Calculated properties

compound & functional & interlayer binding energy [meV/Å²] & d$_{interlayer}$ [angstrom] & interface dipole (ID) [eV] \\
\hline
1L-ZrSe$_{2}$/1L-SiH & r²SCAN+rVV10 & 8.71 & 2.71 & 0.0416 \\
1L-PtSeS/1L-HgI$_{2}$ & r²SCAN+rVV10 & 10.5 & 3.51 & 0.0916 \\
ZrSe2 on InSe & r²SCAN+rVV10 & 12.6 & 3.45 & 0.0590 \\
1L-MgCl$_{2}$/1L-BiOI & r²SCAN+rVV10 & 9.49 & 3.64 & -0.0449 \\